First-principles data

the gas-phase reaction Si(NEt2)4 + NH3 → Si(NH2)(NEt2)3 + HNEt2 by ωB97M(2)//PBE0-D3(BJ) (remark: not checked against measurements; the barrier from the reactants' complex may be much higher) => activation enthalpy at 298 K (one step, from separated reactants) 182.5 kJ/mol
the gas-phase reaction W(NEt2)6 → WH(NEt2)5 + EtN=CHMe by ωB97M(2)//PBE0-D3(BJ) (remark: not checked against measurements) => activation enthalpy at 298 K (one step) 235.2 kJ/mol
gas-phase reaction Nb(NtBu)(NEt2)3 + HF → Nb(NtBu)F(NEt2)2 + HNEt2 by ωB97M-V//PBE0-D3(BJ) (remark: not checked against measurements; the reactants first form a complex; the barrier from the reactants' complex may be much higher) => activation enthalpy at 298 K (one step, from separated reactants) -38.8 kJ/mol, Gibbs energy of activation at 298 K and 1 bar (one step, from separated reactants) 8 kJ/mol, Gibbs energy of activation at 500 K and 1 bar (one step, from separated reactants) 40 kJ/mol, Gibbs energy of activation at 700 K and 1 bar (one step, from separated reactants) 72 kJ/mol
gas-phase reaction CH3CH2SH + Si(OH)(OSiH3)3 → H2O + Si(OSiH3)3(SCH2CH3), second reactant: a molecular model of a lone silanol; surface modeled: silica by PW6B95-D3(BJ)//ωB97X-D3(BJ) (remark: not checked against measurements) => activation enthalpy at 298 K (from separated reactants, singlet path) 131.0 kJ/mol
gas-phase reaction Sb(OtBu)3 + NH3 → Sb(NH2)(OtBu)2 + tBuOH by r2SCAN-D4//PBE0-D3(BJ) (remark: not checked against measurements; the barrier from the reactants' complex may be much higher) => activation enthalpy at 298 K (one step, from separated reactants) 41.2 kJ/mol
gas-phase reaction TiCl3(NHMe) → TiHCl3 + HN=CH2 by ωB97M(2)//PBE0-D3(BJ) (remark: not checked against measurements; the saddle lies below the separated products) => activation enthalpy at 298 K (one step) 211.9 kJ/mol
Cu + CH3I product channel of the gas-phase CuI + CH3 reaction by ωB97M-V//ωB97X-D3(BJ) (remark: this method missed its lab check on activation energies; the saddle lies below the separated products) => activation enthalpy at 298 K (from separated reactants, doublet path) 33.4 kJ/mol
the gas-phase reaction WCl4 + NH3 → WCl3(NH2) + HCl by ωB97M-V//PBE0-D3(BJ) (remark: not checked against measurements; the barrier from the reactants' complex may be much higher) => activation enthalpy at 298 K (one step, from separated reactants) 43.3 kJ/mol, Gibbs energy of activation at 298 K and 1 bar (one step, from separated reactants) 83 kJ/mol, Gibbs energy of activation at 500 K and 1 bar (one step, from separated reactants) 110 kJ/mol, Gibbs energy of activation at 700 K and 1 bar (one step, from separated reactants) 135 kJ/mol